| Formula | Method | Remark | Reaction barrier referenced to the separately adsorbed reactants [eV] |
|---|---|---|---|
| surface reaction between Zn(C₂H₅)₂F* and RuF₄* giving Ru(C₂H₅)F₄* and Zn(C₂H₅)F* on ruthenium (0001) | optB88-vdW//rev-vdW-DF2 | the same calculation in rev-vdW-DF2 missed its lab check; only an estimate, as no saddle converged | 0.55 |
| Si₃H₈* + Br* → SiH₃SiH₂SiH₂* + HBr* on Si-terminated C54-TiSi₂(111) | optB88-vdW//rev-vdW-DF2 | the same calculation in rev-vdW-DF2 missed its lab check | 1.16 |